DFT results

| crystal | space group | system | observed | functional | remark | result |
|---|---|---|---|---|---|---|
| BaSrPb4Te6 | C2/m | uniaxial strain ∥ [010]: -3.6% | - | HISS+SOC | doubtful: the step to a band edge, which was taken from another method's bands, may not hold here | calculated electronic band gap 1.08 eV |
| Zn2SeTe | P-4m2 | uniaxial strain ∥ [001]: +0.5% | unstrained ZnSe0.5Te0.5 (alloy, F-43m): band gap = 2.12 eV | HSE03 | - | calculated direct band gap 1.753 eV |
| CsLi2SeCl | I4mm | - | - | DFT (LDA) | - | formation energy -1.60 eV per atom |
| NaAgGa2Te4 | I-4 | -2.25% biaxial (001) strain at constant perpendicular cell length | - | DFT-HSE06 | - | calculated direct band gap 1.788 eV; strain energy 8.450 meV atom⁻¹; mean in-plane normal stress in the tension-positive convention -1.949 GPa |
| Mg4S5O3 | R3 | - | - | DFT (LDA) | doubtful: it includes the strain energy of another functional's geometry | formation energy -1.38 eV per atom |
| Y3PdAg2 | P4/mmm | at 0.5 gigapascals | - | DFT-r2SCAN | - | relative change in volume ΔV/V_0 -0.621 % |
| CV2 | P-3m1 | - | - | MS0 | doubtful | mean Fermi speed 2.322 10⁵ m/s |
| GaInAsSb | Pmm2 | - | - | PET-OMAD-S (machine-learned potential) | metallic, and in good metals electrons carry most of the heat; the lattice part leaves out scattering by electrons, so may be too high | mean κ_lat (T = 300 K) 11.60 W m-1 K-1; lattice thermal conductivity (κ_xx + κ_yy + κ_zz)/3 at 300 K with one isotope per element 11.67 W m-1 K-1 |
| BaNbNO2 | P4mm | - | - | DFT-r2SCAN | - | orientationally averaged electronic relative permittivity ε_r,∞ 5.358; long-wavelength refractive index n_∞ averaged over polarisation directions 2.315 |
| BaAu2SnTe4 | I222 | - | - | DFT-r2SCAN | - | orientationally averaged effective hole mass (harmonic average) 0.524 m_e |
| Cu3Au3As2 | Fmmm | - | - | DFT-r2SCAN | - | highest Γ-point phonon frequency of the simulation cell 332.2 cm-1 |
| IrPt2Cu | Pmmm | - | - | DFT-PBEsol | without LO-TO splitting | ω_max(Γ) 206 cm-1 |
| KLi5Bi2 | P3m1 | - | - | SG4 | - | second-order elastic constant C44 6.62 GPa; polycrystalline Poisson's ratio ν (Hill average) 0.224; isotropic aggregate V_P 2.918 km/s; shear sound speed (polycrystalline) 1.740 km/s; θ_D from the mean sound velocity 194.9 K |
| Ti3CN2 | I4/mmm | - | - | LAK | doubtful: it includes the strain energy of another functional's geometry | formation energy -1.58 eV per atom |
| NiMoF6 | R-3 | - | - | DFT (LDA) | doubtful: it relaxed to a cell whose proportions differ from the given one's by over 8% | lowest zone-center optical phonon frequency (negative if imaginary) 156.6 cm-1 |
| BaMgAsF | P4/nmm | at the lattice parameters of BaMgPF | - | N12-SX | - | calculated electronic band gap 1.99 eV |